First-principles data

Q: What does r²SCAN+rVV10 give for CO<sub>2</sub> on a (2×1)-O overlayer at threefold hollows on Mo(110), θ_O = 1/2 ML (molecular adsorbate, areal density 0.89 nm⁻²)?
A: The shortest bond from adsorbate C to surface Mo is 2.09 Å, the shortest bond from adsorbate O to surface Mo is 2.16 Å and the largest change in C-O bond length on adsorption is 0.190 Å.